Computed values

At the r²SCAN+rVV10 level, Cu (100) (Fm-3m) covered by LiTl (100) (Pm-3m) shows a work of separation of 1.99 J/m^2, a minimum distance across the interface d_min of 2.62 Å and a contact potential difference (CPD) of -0.564 eV.

According to r²SCAN+rVV10, the Au (111)/WO3 (−101) interface (remark: this method failed a lab check: a work of adhesion's change between two substrates) has a work of separation of 0.390 J/m^2, a work of adhesion (capped at twice the metal surface energy) of 0.390 J/m^2 and an equilibrium contact angle of 133 degrees.